First-principles data

At the DFT (PBEsol) level, the band of the wag of OH2 bonded to Mg (mixed with the rock of OH2 bonded to Mg; skeletal bend at Si bonded to four O; one mode per cell) at the reacting site before the step Mg-O-H* + HfCl4 → Mg-O-HfCl3* + HCl (earlier: MgCp2 binds at O-H and loses Cp as CpH, then H2O replaces the grafted group's Cp with OH, releasing CpH) on α-cristobalite SiO₂(101) surface with 4.9 single silanol groups per nm² (slab model with a cell area of 1.6 nm²) (remark: such values missed their lab check in r2SCAN+rVV10; other bonds also changed, which the equation doesn't show) shows a harmonic frequency of 913 cm^-1.